According to DFT-r2SCAN, the V_Hf–H_i center in o-hafnia (space group No. 29) (remark: v_Hf–H_i(-5) may not be converged) has a metastable E(5-/4-) - E_VBM of 3.28 eV.